DFT results

[r2SCAN] Lu2Ni3Zn14 (R-3m): total magnetic moment per atom = 0.00 μ_B/atom